W substituting for Sc (12-fold site) in Sc5Pd4Si6 (C2/m) (1 in 10) was studied in r2SCAN meta-GGA, where its substitution energy equals 3.10 eV. Li substituting for Hg (site 1 of 2) in MgHgSe2 (P1) (1 in 8) was studied in r2SCAN+SOC (remark: doubtful: it includes the strain energy of another functional's geometry), where its substitution energy equals -0.70 eV. Substitutional Bi on the Se site (Bi_{Se}) (4-fold site) in CsYZnSe3 (Cmcm) (1 in 18) was studied in HSE06 hybrid DFT (remark: doubtful: it includes the strain energy of another functional's geometry), where its substitution energy equals 3.65 eV. Mn substituting for Sn in Pd5SnSe (P4/mmm) (1 in 4) was studied in SevenNet-0 (machine-learned potential), where its substitution energy equals 1.08 eV. Substitutional C on the N site (C_{N}) (site 3 of 7) in Y3Sc4N7 (Imm2) (1 in 14) was studied in r2SCAN+rVV10, where its substitution energy equals 4.11 eV. Tl substituting for In in InBiTe2 (R3m) (1 in 7) was studied in revTPSS (remark: doubtful: it includes the strain energy of another functional's geometry), where its substitution energy equals -0.32 eV. Substitutional Cl on the Se site (Cl_{Se}) (4-fold site) in PbCd3Se2Te2 (Cm) (1 in 8) was studied in r2SCAN+rVV10, where its substitution energy equals 0.16 eV. Within DFT (PBEsol), Cd substituting for In (site 2 of 2) in In3AlSb4 (I-42m) (1 in 12) is found to have a substitution energy of 0.47 eV. Substitutional Mo on the W site (Mo_{W}) in WTi2VC4 (P-1) (1 in 4) was studied in PET-OMat-S (machine-learned potential), where its substitution energy equals -0.04 eV. Within optB88-vdW, substitutional Hg on the Ga site (Hg_{Ga}) in Mg5GaSn (P4/mmm) (1 in 8) (remark: doubtful: it includes the strain energy of another functional's geometry) is found to have a substitution energy of -0.16 eV. Substitutional Mn on the Pd site (Mn_{Pd}) in MnP-type palladium monosilicide (Pnma) (1 in 16) was studied in r2SCAN meta-GGA, where its substitution energy equals 0.75 eV. Within HSE06 hybrid DFT, substitutional S on the B site (S_{B}) (next to 1 B and 2 C) in YB2C (Pbam) (1 in 16) is found to have a substitution energy of 2.86 eV. Within r2SCAN+rVV10, Sb substituting for Ni (site 2 of 2) in α-NiMoO4 (C2/m) (1 in 4) is found to have a substitution energy of 2.48 eV. Within BEEF-vdW, substitutional Ca on the Y site (Ca_{Y}) in C15 YCo2 (1 in 8) (remark: doubtful: it includes the strain energy of another functional's geometry) is found to have a substitution energy of 0.89 eV. Substitutional Zr on the Cd site (Zr_{Cd}) in rock-salt cadmium(II) selenide (1 in 27) was studied in r2SCAN meta-GGA, where its substitution energy equals -2.18 eV. Within r2SCAN+rVV10, Zn substituting for Ag in AgNi2AsO6 (R3) (1 in 4) is found to have a substitution energy of -3.31 eV. Substitutional Ag on the Pd site (Ag_{Pd}) in Sc3Pd2Al3Si (P31m) (1 in 12) was studied in OFR2 (remark: doubtful: it includes the strain energy of another functional's geometry), where its substitution energy equals 1.48 eV. Within DFT (PBEsol), In substituting for B in RbBC4N4 (I41/a) (1 in 4) is found to have a substitution energy of 2.26 eV. Within HSE06 hybrid DFT, substitutional Zr on the W site (Zr_{W}) (15-fold site) in pentatungsten trisilicide (C2/c) (1 in 20) is found to have a substitution energy of -1.40 eV. Substitutional Ge on the Se site (Ge_{Se}) (site 1 of 4) in 4Ha-tantalum(IV) selenide (1 in 24) was studied in optB88-vdW (remark: doubtful: it includes the strain energy of another functional's geometry), where its substitution energy equals 2.60 eV. Within HSE06 hybrid DFT, substitutional Na on the Mg site (Na_{Mg}) in Mg6TiO8 (Fm-3m) (1 in 24) is found to have a substitution energy of 5.31 eV. Within vdW-DF3-opt2, Sb substituting for Se (next to 1 Ge, 3 Li and 2 Zr) in Li2GeZrSe4 (P2/m) (1 in 16) (remark: doubtful: it includes the strain energy of another functional's geometry) is found to have a substitution energy of 2.34 eV. Within AM05, substitutional Ir on the Mg site (Ir_{Mg}) in double perovskite MgLa2GeO6 (1 in 4) (remark: doubtful: it includes the strain energy of another functional's geometry) is found to have a substitution energy of 7.81 eV. Within DFT (PBEsol), substitutional Ti on the Ni site (Ti_{Ni}) in L12 MnNi3 (1 in 24) is found to have a substitution energy of -0.75 eV. Within r2SCAN meta-GGA, substitutional Y on the Sn site (Y_{Sn}) in stannite-type copper zinc tin selenide (1 in 4) is found to have a substitution energy of -2.98 eV. Within r2SCAN meta-GGA, substitutional In on the Ge site (In_{Ge}) (site 1 of 3) in Ge3Si3C4 (Imm2) (1 in 15) is found to have a substitution energy of 0.28 eV. Within SevenNet-l3i5 (machine-learned potential), substitutional Si on the Sb site (Si_{Sb}) in Sn2Sb2Se5 (P-3m1) (1 in 8) (remark: doubtful: it includes the strain energy of another functional's geometry) is found to have a substitution energy of 0.71 eV. Within SevenNet-0 (machine-learned potential), substitutional La on the Ti site (La_{Ti}) (15-fold site) in Ti5Sn3 (P6_3/mcm) (1 in 20) is found to have a substitution energy of 0.12 eV. Substitutional I on the S site (I_{S}) (site 2 of 5) in Hf4ZrS5Se5 (P3m1) (1 in 15) was studied in rVV10, where its substitution energy equals 0.84 eV. Ge substituting for Al (next to 2 As and 2 P) in Al3PAs2 (I-4m2) (1 in 15) was studied in PET-OMat-S+D3(BJ) (machine-learned potential), where its substitution energy equals 1.33 eV. Within HSE06 hybrid DFT, substitutional Ta on the vanadium site (Ta_{V}) in VW2GeSi5 (I4mm) (1 in 4) is found to have a substitution energy of 0.14 eV. Within N12, substitutional Sn on the Mn site (Sn_{Mn}) (site 1 of 2) in CoMn2TiO6 (R3) (1 in 8) (remark: doubtful) is found to have a substitution energy of 1.11 eV.